Calculated properties

A substitutional hafnium impurity at the aluminum site neighboring an oxygen self-interstitial in α-Al2O3 (charge +2, spin 1/2, about C1 symmetry, nucleus: O with 4 Al at 1.88 to 2.08 Å and 1 O at 2.16 Å, 2.16 Å from the atom with the most spin) was studied in HSE06, where its isotropic part of the ¹⁷O hyperfine tensor equals -40.4 MHz, its anisotropic part b of the ¹⁷O hyperfine interaction (A∥ = a_iso + 2b) equals -41.9 MHz, its oxygen-17 quadrupole coupling constant (QCC) equals -1.88 MHz, its asymmetry of the EFG tensor equals 0.17, its Voronoi spin population of the atom equals 0.244 electrons and its site-projected net spin of s character (PAW sphere) equals 0.007 electrons.
Within r²SCAN on HSE06 geometries, Sr on Zr's site in monoclinic ZrO2 (space group P21/c) (charge -1, spin 1/2, about C1 symmetry, nucleus: O with 1 O at 2.09 Å and 4 Zr at 2.20 to 2.44 Å, 2.09 Å from the atom with the most spin) (remark: this charge is never the stable one; in a test radical the isotropic part was over 25% off the all-electron value) is found to have an isotropic part of the ¹⁷O hyperfine tensor of -96.7 MHz and an anisotropic part b of the ¹⁷O hyperfine interaction (A∥ = a_iso + 2b) of -66.1 MHz.